DFT results

| compound | space group | method | K0 [GPa] |
|---|---|---|---|
| Ca2ScAg3 | P4/mmm | DFT-PBEsol | 54 |
| Y2CuGe | Amm2 | DFT-PBEsol | 79 |
| HfTaMg2 | P4/mmm | DFT-PBEsol | 90 |
| KH2SI | Pmma | DFT-PBEsol | 10 |
| Pt4I5Br3 | P1 | PET-OMat-S (machine-learned potential) | 3 |
| BaSrAg2As2 | P-3m1 | DFT-PBEsol | 54 |
| MgLu2HfO6 | R3 | MACE-MPA-0 (machine-learned potential) | 143 |
| CuAuGa2S4 | I-4 | DFT-PBEsol | 84 |
| MoAu2Cu | P4mm | SevenNet-l3i5 (machine-learned potential) | 153 |
| YBO2Se | Cmc21 | SevenNet-l3i5 (machine-learned potential) | 48 |
| GaAl4PN4 | P1 | DFT-PBEsol | 164 |
| B4P2AsSb | P-4m2 | PET-OMAD-S (machine-learned potential) | 138 |
| Mg2Zn4TeSSe4 | C2/m | PET-MAD-S 1.6 (machine-learned potential) | 69 |
| Ca3Sc4O9 | R3 | DFT-PBEsol | 143 |
| Ca2Pd2Zn | Immm | PET-OMAD-S (machine-learned potential) | 68 |
| MgIn2S4 | I-42m | PET-OMat-S+D3(BJ) (machine-learned potential) | 35 |